compound & symmetry & system & theory & ionisation energy [eV] \\
\hline
Na$_2$Zn(PO$_4$)(OH) & P2$_1$/c & (100) slab & r2SCAN meta-GGA & 6.71 \\